DFT results

Formula; Space group; Method; Remark; ΔE_mix vs. C2/m Cd3S2Te and C2/m Cd3S2Se [meV atom⁻¹]
Cd6S4TeSe; Cm, no. 8; PBEsol; doubtful: the cell and its end members may not have kept one structure; 4.815